| Crystal | System | Functional | Remark | O 1s core-level binding energy shift relative to the O average in the defect-free film [eV] |
|---|---|---|---|---|
| amorphous InGaZnO4 with a low mass density of 5.24 g cm⁻³ | O atom (neighbours Ga at 1.83 Å (which has 4 O), Ga at 1.89 Å (4 O), Zn at 1.94 Å (4 O)), defect-free, quenched sample 4 | r2SCAN ΔSCF | not checked against measurements; a learned potential made the glass | 0.08 |